Computed values

PBE run on ReCoP (Pnma), +2.25% shear strain between [010] and [100] finished: mean distance to the closest neighbouring atom = 2.222 Å, smallest first-neighbour distance of phosphorus = 2.165 Å, maximum distance from P to its first-shell neighbors = 2.690 Å
r2SCAN run on InB5P2Sb4 (P3m1), on the lattice of InB5As2Sb4 finished: mean distance to the closest neighbouring atom = 2.199 Å, average P-site bond length (first coordination sphere) = 2.137 Å
r2SCAN run on orthorhombic intermetallic TiAl (Cmcm), in the unit cell of HfAl finished: mean distance to the closest neighbouring atom = 2.743 Å, average nearest-neighbor distance at the 13-coordinate Ti site = 3.063 Å
PBE run on cubic CaNdZnTaO6 (F-43m), in the unit cell of SrNdZnTaO6 finished: mean distance to the closest neighbouring atom = 2.157 Å, average nearest-neighbor distance at the 12-coordinate Ca site = 2.844 Å